DFT results

N12 run on Zr2TaGe2(100) surface in #127, slab thickness = 10.4 Å finished: work function φ = 3.49 eV
EAM (force field) run on Ag4Al3 in Cm, (010) surface, 7.4 Å film finished: surface energy per unit area = 1.12 J/m^2